First-principles data

DFT-HSE06 run on hafnium dioxide [Pca21, No. 29], C–C defect pair (C_O–C_O), charge-state-specific ground-state geometry (remark: not checked against measurements) finished: change in formation energy at a hydrostatic volume change of -1.5% (charge 0) = 142 meV, change in formation energy at a hydrostatic volume change of +1.5% (charge 0) = -143 meV, change in formation energy at -2% biaxial strain in the (001) plane (charge 0) = 700 meV, change in formation energy at +2% biaxial strain in the (001) plane (charge 0) = -707 meV, change in formation energy at -1% strain under uniaxial stress along [100] (charge 0) = 136 meV, change in formation energy at +1% strain under uniaxial stress along [100] (charge 0) = -143 meV
DFT-HSE06 run on alpha-quartz silicon(IV) oxide [P3221, No. 154], F–F defect pair (F_O–F_i), charge-state-specific ground-state geometry (remark: not checked against measurements) finished: change in formation energy at a hydrostatic volume change of -1.5% (charge 0) = 103 meV, change in formation energy at a hydrostatic volume change of +1.5% (charge 0) = -97 meV, change in formation energy at -2% biaxial strain in the (001) plane (charge 0) = 278 meV, change in formation energy at +2% biaxial strain in the (001) plane (charge 0) = -235 meV, change in formation energy at -1% strain under uniaxial stress along [100] in the most favourable orientation (charge 0) = 35 meV, change in formation energy at +1% strain under uniaxial stress along [100] in the most favourable orientation (charge 0) = -83 meV
DFT-HSE06 run on elemental silicon, Sn–N defect pair (Sn_Si–N_i), charge-state-specific ground-state geometry finished: change in formation energy at a hydrostatic volume change of -1.5% (charge 0) = 151 meV, change in formation energy at a hydrostatic volume change of +1.5% (charge 0) = -147 meV, change in formation energy at -2% biaxial strain in the (001) plane in the most favourable orientation (charge 0) = -123 meV, change in formation energy at +2% biaxial strain in the (001) plane in the most favourable orientation (charge 0) = -432 meV, change in formation energy at -1% strain under uniaxial stress along [110] in the most favourable orientation (charge 0) = -96 meV, change in formation energy at +1% strain under uniaxial stress along [110] in the most favourable orientation (charge 0) = -107 meV
DFT-HSE06 run on beta-trisilicon tetranitride [P63/m, No. 176], Sn atom occupying a Si lattice site (Sn_Si), charge-state-specific ground-state geometry (remark: not checked against measurements) finished: change in formation energy at a hydrostatic volume change of -1.5% (charge 0) = 280 meV, change in formation energy at a hydrostatic volume change of +1.5% (charge 0) = -273 meV, change in formation energy at -2% biaxial strain in the (001) plane (charge 0) = 543 meV, change in formation energy at +2% biaxial strain in the (001) plane (charge 0) = -539 meV, change in formation energy at -1% strain under uniaxial stress along [100] in the most favourable orientation (charge 0) = 56 meV, change in formation energy at +1% strain under uniaxial stress along [100] in the most favourable orientation (charge 0) = -100 meV
DFT-PBEsol run on C54 titanium disilicide, Ge atom occupying a Si lattice site (Ge_Si) (remark: not checked against measurements) finished: change in formation energy at a hydrostatic volume change of -1.5% = 36 meV, change in formation energy at a hydrostatic volume change of +1.5% = -35 meV, change in formation energy at -2% biaxial strain in the (001) plane = 87 meV, change in formation energy at +2% biaxial strain in the (001) plane = -80 meV, change in formation energy at -1% strain under uniaxial stress along [100] = 20 meV, change in formation energy at +1% strain under uniaxial stress along [100] = -19 meV
DFT-HSE06 run on α-Al2O3 [R-3c], Cl on O's site next to interstitial O, in its lowest form at each charge (remark: not checked against measurements) finished: change in formation energy at a hydrostatic volume change of -1.5% (charge -1, Fermi level at the valence band top) = 523 meV, change in formation energy at a hydrostatic volume change of +1.5% (charge -1, Fermi level at the valence band top) = -517 meV, change in formation energy at -2% biaxial strain in the (001) plane (charge -1, Fermi level at the valence band top) = 1132 meV, change in formation energy at +2% biaxial strain in the (001) plane (charge -1, Fermi level at the valence band top) = -1331 meV, change in formation energy at -1% strain under uniaxial stress along [100] in the most favourable orientation (charge -1, Fermi level at the valence band top) = 190 meV, change in formation energy at +1% strain under uniaxial stress along [100] in the most favourable orientation (charge -1, Fermi level at the valence band top) = -241 meV
DFT-PBEsol run on Nb [Im-3m], Co on Nb's site (remark: this method makes the host too soft in shear; this method missed its lab check) finished: change in formation energy at a hydrostatic volume change of -1.5% = -141 meV, change in formation energy at a hydrostatic volume change of +1.5% = 136 meV
DFT-HSE06 run on aluminium nitride, C–O defect pair (C_N–O_N), charge-state-specific ground-state geometry (remark: not checked against measurements) finished: change in formation energy at a hydrostatic volume change of -1.5% (charge 0) = 61 meV, change in formation energy at a hydrostatic volume change of +1.5% (charge 0) = -62 meV, change in formation energy at -2% biaxial strain in the (001) plane (charge 0) = 142 meV, change in formation energy at +2% biaxial strain in the (001) plane (charge 0) = -164 meV, change in formation energy at -1% strain under uniaxial stress along [100] in the most favourable orientation (charge 0) = 20 meV, change in formation energy at +1% strain under uniaxial stress along [100] in the most favourable orientation (charge 0) = -32 meV
DFT-PBEsol run on metallic rhodium, Ni on a lattice site (Ni_Rh) (remark: this method missed its lab check) finished: change in formation energy at a hydrostatic volume change of -1.5% = -74 meV, change in formation energy at a hydrostatic volume change of +1.5% = 68 meV, change in formation energy at -2% biaxial strain in the (111) plane = -171 meV, change in formation energy at +2% biaxial strain in the (111) plane = 109 meV, change in formation energy at -1% strain under uniaxial stress along [100] = -21 meV, change in formation energy at +1% strain under uniaxial stress along [100] = 16 meV
DFT-HSE06 run on anatase TiO2 [I41/amd], Bi on Ti's site, in its lowest form at each charge (remark: not checked against measurements) finished: change in formation energy at a hydrostatic volume change of -1.5% (charge +1, Fermi level at the valence band top) = 228 meV, change in formation energy at -2% biaxial strain in the (001) plane (charge +1, Fermi level at the valence band top) = 175 meV, change in formation energy at -1% strain under uniaxial stress along [100] (charge +1, Fermi level at the valence band top) = 35 meV
DFT-HSE06 run on beta-gallia [C2/m, No. 12], Sn–vacancy defect pair (Sn_Ga–V_Ga), charge-state-specific ground-state geometry (remark: the supercell may bias an open shell's anisotropy; not checked against measurements) finished: change in formation energy at a hydrostatic volume change of -1.5% (charge 0) = 42 meV, change in formation energy at a hydrostatic volume change of +1.5% (charge 0) = -53 meV, change in formation energy at -2% biaxial strain in the (001) plane (charge 0) = -62 meV, change in formation energy at +2% biaxial strain in the (001) plane (charge 0) = 64 meV, change in formation energy at -1% strain under uniaxial stress along [100] (charge 0) = 36 meV, change in formation energy at +1% strain under uniaxial stress along [100] (charge 0) = -30 meV
DFT-HSE06 run on MgO [Fm-3m], Al on Mg's site, in its lowest form at each charge (remark: not checked against measurements) finished: change in formation energy at a hydrostatic volume change of -1.5% (charge +1, Fermi level at the valence band top) = -53 meV, change in formation energy at a hydrostatic volume change of +1.5% (charge +1, Fermi level at the valence band top) = 52 meV, change in formation energy at -2% biaxial strain in the (001) plane (charge +1, Fermi level at the valence band top) = -59 meV, change in formation energy at +2% biaxial strain in the (001) plane (charge +1, Fermi level at the valence band top) = 110 meV, change in formation energy at -1% strain under uniaxial stress along [110] (charge +1, Fermi level at the valence band top) = 9 meV, change in formation energy at +1% strain under uniaxial stress along [110] (charge +1, Fermi level at the valence band top) = 68 meV
DFT-HSE06 run on HfZrO4 [Pc], C on O's site next to interstitial H, an ordered alloy, in its lowest form at each charge (remark: not checked against measurements) finished: change in formation energy at a hydrostatic volume change of -1.5% (charge -3, Fermi level at the valence band top) = 238 meV, change in formation energy at a hydrostatic volume change of +1.5% (charge -3, Fermi level at the valence band top) = -222 meV, change in formation energy at -2% biaxial strain in the (001) plane (charge -3, Fermi level at the valence band top) = 206 meV, change in formation energy at +2% biaxial strain in the (001) plane (charge -3, Fermi level at the valence band top) = -270 meV, change in formation energy at -1% strain under uniaxial stress along [100] (charge -3, Fermi level at the valence band top) = -42 meV, change in formation energy at +1% strain under uniaxial stress along [100] (charge -3, Fermi level at the valence band top) = 32 meV
DFT-HSE06 run on rutile tin(IV) oxide, oxygen–tin divacancy (V_O–V_Sn), charge-state-specific ground-state geometry (remark: not checked against measurements) finished: change in formation energy at a hydrostatic volume change of -1.5% (charge -2, Fermi level at the valence band top) = 124 meV, change in formation energy at a hydrostatic volume change of +1.5% (charge -2, Fermi level at the valence band top) = -159 meV, change in formation energy at -2% biaxial strain in the (001) plane (charge -2, Fermi level at the valence band top) = 252 meV, change in formation energy at +2% biaxial strain in the (001) plane (charge -2, Fermi level at the valence band top) = -422 meV, change in formation energy at -1% strain under uniaxial stress along [100] in the most favourable orientation (charge -2, Fermi level at the valence band top) = 33 meV, change in formation energy at +1% strain under uniaxial stress along [100] in the most favourable orientation (charge -2, Fermi level at the valence band top) = -34 meV
DFT-PBEsol run on L12 scandium trialuminide, Co atom occupying a Sc lattice site (Co_Sc) (remark: not checked against measurements) finished: change in formation energy at a hydrostatic volume change of -1.5% = -58 meV, change in formation energy at a hydrostatic volume change of +1.5% = 52 meV, change in formation energy at -2% biaxial strain in the (001) plane in the most favourable orientation = -267 meV, change in formation energy at +2% biaxial strain in the (001) plane in the most favourable orientation = 12 meV, change in formation energy at -1% strain under uniaxial stress along [100] in the most favourable orientation = -52 meV, change in formation energy at +1% strain under uniaxial stress along [100] in the most favourable orientation = -31 meV
RPBE run on Co [Fm-3m], W on Co's site (remark: this method missed its lab check) finished: change in formation energy at a hydrostatic volume change of -1.5% = 73 meV, change in formation energy at a hydrostatic volume change of +1.5% = -69 meV, change in formation energy at -2% biaxial strain in the (111) plane = 154 meV, change in formation energy at +2% biaxial strain in the (111) plane = -120 meV, change in formation energy at -1% strain under uniaxial stress along [100] = 13 meV, change in formation energy at +1% strain under uniaxial stress along [100] = -12 meV
DFT-HSE06 run on 4H-carborundum [P63mc, No. 186], Al atom occupying a C lattice site (Al_C), charge-state-specific ground-state geometry (remark: the same atoms are lower as another defect; not checked against measurements) finished: change in formation energy at a hydrostatic volume change of -1.5% (charge -1, Fermi level at the valence band top) = 434 meV, change in formation energy at a hydrostatic volume change of +1.5% (charge -1, Fermi level at the valence band top) = -426 meV, change in formation energy at -2% biaxial strain in the (001) plane (charge -1, Fermi level at the valence band top) = 923 meV, change in formation energy at +2% biaxial strain in the (001) plane (charge -1, Fermi level at the valence band top) = -1090 meV, change in formation energy at -1% strain under uniaxial stress along [100] in the most favourable orientation (charge -1, Fermi level at the valence band top) = 128 meV, change in formation energy at +1% strain under uniaxial stress along [100] in the most favourable orientation (charge -1, Fermi level at the valence band top) = -238 meV
DFT-HSE06 run on indium gallium zinc oxide [P2/m, No. 10], Zn-on-In antisite (Zn_In), cation-ordered phase, lowest-total-energy configuration at each defect charge (remark: the supercell may bias an open shell's anisotropy; not checked against measurements) finished: change in formation energy at a hydrostatic volume change of -1.5% (charge +1, Fermi level at the valence band top) = -36 meV, change in formation energy at a hydrostatic volume change of +1.5% (charge +1, Fermi level at the valence band top) = 22 meV, change in formation energy at -2% biaxial strain in the (001) plane (charge +1, Fermi level at the valence band top) = -217 meV, change in formation energy at -1% strain under uniaxial stress along [100] (charge +1, Fermi level at the valence band top) = -45 meV, change in formation energy at +1% strain under uniaxial stress along [100] (charge +1, Fermi level at the valence band top) = 38 meV
DFT-HSE06 run on indium monophosphide, Li atom occupying an In lattice site (Li_In), charge-state-specific ground-state geometry finished: change in formation energy at a hydrostatic volume change of -1.5% (charge -1, Fermi level at the valence band top) = -40 meV, change in formation energy at a hydrostatic volume change of +1.5% (charge -1, Fermi level at the valence band top) = 26 meV, change in formation energy at +2% biaxial strain in the (001) plane in the most favourable orientation (charge -1, Fermi level at the valence band top) = -120 meV, change in formation energy at -1% strain under uniaxial stress along [110] in the most favourable orientation (charge -1, Fermi level at the valence band top) = -83 meV, change in formation energy at +1% strain under uniaxial stress along [110] in the most favourable orientation (charge -1, Fermi level at the valence band top) = -38 meV
DFT-HSE06 run on monoclinic ZrO2 [P21/c], Cl on O's site next to a vacancy of O, in its lowest form at each charge (remark: the supercell may bias an open shell's anisotropy; not checked against measurements) finished: change in formation energy at a hydrostatic volume change of -1.5% (charge +2, Fermi level at the valence band top) = 52 meV, change in formation energy at a hydrostatic volume change of +1.5% (charge +2, Fermi level at the valence band top) = -103 meV, change in formation energy at +2% biaxial strain in the (001) plane (charge +2, Fermi level at the valence band top) = -341 meV, change in formation energy at -1% strain under uniaxial stress along [100] (charge +2, Fermi level at the valence band top) = -33 meV, change in formation energy at +1% strain under uniaxial stress along [100] (charge +2, Fermi level at the valence band top) = 17 meV
DFT-HSE06 run on cubic indium sesquioxide, native O interstitial (O_i), charge-state-specific ground-state geometry (remark: not checked against measurements) finished: change in formation energy at a hydrostatic volume change of -1.5% (charge 0) = 134 meV, change in formation energy at a hydrostatic volume change of +1.5% (charge 0) = -130 meV, change in formation energy at -2% biaxial strain in the (001) plane in the most favourable orientation (charge 0) = 127 meV, change in formation energy at +2% biaxial strain in the (001) plane in the most favourable orientation (charge 0) = -211 meV, change in formation energy at -1% strain under uniaxial stress along [110] in the most favourable orientation (charge 0) = 8 meV, change in formation energy at +1% strain under uniaxial stress along [110] in the most favourable orientation (charge 0) = -63 meV
DFT-PBEsol run on fluorite-type nickel disilicide, Pt atom occupying a Ni lattice site (Pt_Ni) (remark: not checked against measurements) finished: change in formation energy at a hydrostatic volume change of -1.5% = 140 meV, change in formation energy at a hydrostatic volume change of +1.5% = -132 meV, change in formation energy at -2% biaxial strain in the (001) plane = 103 meV, change in formation energy at +2% biaxial strain in the (001) plane = -113 meV, change in formation energy at -1% strain under uniaxial stress along [100] = 14 meV, change in formation energy at +1% strain under uniaxial stress along [100] = -16 meV
DFT-HSE06 run on gallium monoarsenide, C–H defect pair (C_As–H_i), charge-state-specific ground-state geometry finished: change in formation energy at a hydrostatic volume change of -1.5% (charge 0) = -80 meV, change in formation energy at a hydrostatic volume change of +1.5% (charge 0) = 74 meV, change in formation energy at -2% biaxial strain in the (001) plane in the most favourable orientation (charge 0) = -137 meV, change in formation energy at +2% biaxial strain in the (001) plane in the most favourable orientation (charge 0) = 102 meV, change in formation energy at -1% strain under uniaxial stress along [110] in the most favourable orientation (charge 0) = -57 meV, change in formation energy at +1% strain under uniaxial stress along [110] in the most favourable orientation (charge 0) = -3 meV
DFT-HSE06 run on hexagonal La2O3 [P-3m1], Sb on La's site, in its lowest form at each charge (remark: not checked against measurements) finished: change in formation energy at a hydrostatic volume change of -1.5% (charge -2, Fermi level at the valence band top) = 208 meV, change in formation energy at a hydrostatic volume change of +1.5% (charge -2, Fermi level at the valence band top) = -227 meV, change in formation energy at -2% biaxial strain in the (001) plane (charge -2, Fermi level at the valence band top) = 349 meV, change in formation energy at +2% biaxial strain in the (001) plane (charge -2, Fermi level at the valence band top) = -683 meV, change in formation energy at -1% strain under uniaxial stress along [100] in the most favourable orientation (charge -2, Fermi level at the valence band top) = -65 meV, change in formation energy at +1% strain under uniaxial stress along [100] in the most favourable orientation (charge -2, Fermi level at the valence band top) = -137 meV
DFT-HSE06 run on rutile germanium oxide [P42/mnm, No. 136], W atom occupying a Ge lattice site (W_Ge), charge-state-specific ground-state geometry (remark: the supercell may bias an open shell's anisotropy; not checked against measurements) finished: change in formation energy at a hydrostatic volume change of -1.5% (charge 0) = 167 meV, change in formation energy at a hydrostatic volume change of +1.5% (charge 0) = -156 meV, change in formation energy at -2% biaxial strain in the (001) plane (charge 0) = 203 meV, change in formation energy at +2% biaxial strain in the (001) plane (charge 0) = -114 meV, change in formation energy at -1% strain under uniaxial stress along [100] (charge 0) = 22 meV, change in formation energy at +1% strain under uniaxial stress along [100] (charge 0) = -22 meV
DFT-PBEsol run on B2 ruthenium monoaluminide [Pm-3m, No. 221], Ga atom occupying an Al lattice site (Ga_Al) (remark: not checked against measurements) finished: change in formation energy at a hydrostatic volume change of -1.5% = 6 meV, change in formation energy at a hydrostatic volume change of +1.5% = -6 meV, change in formation energy at -2% biaxial strain in the (001) plane = 9 meV, change in formation energy at +2% biaxial strain in the (001) plane = -8 meV, change in formation energy at -1% strain under uniaxial stress along [100] = 2 meV, change in formation energy at +1% strain under uniaxial stress along [100] = -1 meV
DFT-PBEsol run on B2 nickel monoaluminide [Pm-3m, No. 221], Cu atom occupying an Al lattice site (Cu_Al) (remark: not checked against measurements) finished: change in formation energy at a hydrostatic volume change of -1.5% = -34 meV, change in formation energy at a hydrostatic volume change of +1.5% = 32 meV, change in formation energy at -2% biaxial strain in the (001) plane = -67 meV, change in formation energy at +2% biaxial strain in the (001) plane = 0 meV, change in formation energy at -1% strain under uniaxial stress along [100] = -8 meV, change in formation energy at +1% strain under uniaxial stress along [100] = 2 meV
DFT-HSE06 run on gallium mononitride, Al–H defect pair (Al_Ga–H_i), charge-state-specific ground-state geometry (remark: not checked against measurements) finished: change in formation energy at a hydrostatic volume change of -1.5% (charge +1, Fermi level at the valence band top) = 92 meV, change in formation energy at a hydrostatic volume change of +1.5% (charge +1, Fermi level at the valence band top) = -90 meV, change in formation energy at -2% biaxial strain in the (001) plane (charge +1, Fermi level at the valence band top) = 174 meV, change in formation energy at +2% biaxial strain in the (001) plane (charge +1, Fermi level at the valence band top) = -27 meV, change in formation energy at -1% strain under uniaxial stress along [100] in the most favourable orientation (charge +1, Fermi level at the valence band top) = 64 meV, change in formation energy at +1% strain under uniaxial stress along [100] in the most favourable orientation (charge +1, Fermi level at the valence band top) = 7 meV
DFT-HSE06 run on carbon [Fd-3m, No. 227], Ru on a lattice site (Ru_C), charge-state-specific ground-state geometry finished: change in formation energy at a hydrostatic volume change of -1.5% (charge 0) = 536 meV, change in formation energy at a hydrostatic volume change of +1.5% (charge 0) = -521 meV, change in formation energy at -2% biaxial strain in the (001) plane in the most favourable orientation (charge 0) = 1273 meV, change in formation energy at +2% biaxial strain in the (001) plane in the most favourable orientation (charge 0) = -1206 meV, change in formation energy at -1% strain under uniaxial stress along [110] in the most favourable orientation (charge 0) = 309 meV, change in formation energy at +1% strain under uniaxial stress along [110] in the most favourable orientation (charge 0) = -304 meV
DFT-HSE06 run on cubic scandium(III) oxide [Ia-3, No. 206], H–H defect pair (H_i–H_i), charge-state-specific ground-state geometry (remark: not checked against measurements) finished: change in formation energy at a hydrostatic volume change of -1.5% (charge 0) = 73 meV, change in formation energy at a hydrostatic volume change of +1.5% (charge 0) = -72 meV, change in formation energy at -2% biaxial strain in the (001) plane in the most favourable orientation (charge 0) = 96 meV, change in formation energy at +2% biaxial strain in the (001) plane in the most favourable orientation (charge 0) = -118 meV, change in formation energy at -1% strain under uniaxial stress along [110] in the most favourable orientation (charge 0) = -3 meV, change in formation energy at +1% strain under uniaxial stress along [110] in the most favourable orientation (charge 0) = -32 meV
DFT-HSE06 run on zinc-blende boron nitride, N-on-B antisite (N_B), charge-state-specific ground-state geometry (remark: not checked against measurements) finished: change in formation energy at a hydrostatic volume change of -1.5% (charge +2, Fermi level at the valence band top) = -3 meV, change in formation energy at a hydrostatic volume change of +1.5% (charge +2, Fermi level at the valence band top) = 1 meV, change in formation energy at -2% biaxial strain in the (001) plane in the most favourable orientation (charge +2, Fermi level at the valence band top) = 203 meV, change in formation energy at +2% biaxial strain in the (001) plane in the most favourable orientation (charge +2, Fermi level at the valence band top) = 360 meV, change in formation energy at -1% strain under uniaxial stress along [110] in the most favourable orientation (charge +2, Fermi level at the valence band top) = 104 meV, change in formation energy at +1% strain under uniaxial stress along [110] in the most favourable orientation (charge +2, Fermi level at the valence band top) = 93 meV
DFT-PBEsol run on Mo [Im-3m], Cr on Mo's site (remark: this method missed its lab check) finished: change in formation energy at a hydrostatic volume change of -1.5% = -100 meV, change in formation energy at a hydrostatic volume change of +1.5% = 94 meV, change in formation energy at -2% biaxial strain in the (110) plane = -161 meV, change in formation energy at +2% biaxial strain in the (110) plane = 123 meV, change in formation energy at -1% strain under uniaxial stress along [100] = -33 meV, change in formation energy at +1% strain under uniaxial stress along [100] = 30 meV